Simulation summary

According to r2SCAN+rVV10, Cs2RbHgH4F (#140) has a mass density of 4.83 g/cm^3, an energy above the convex hull of competing phases of 20 meV per atom and a cohesive energy of the solid of 2.29 eV per atom.

At the r2SCAN meta-GGA level, Y4S5 (#87) shows a mass density of 4.10 g/cm^3, an energy above the convex hull of competing phases of 7 meV per atom, a cohesive energy of the solid of 5.84 eV per atom and a density of states at the Fermi level of 0.32 per eV per atom.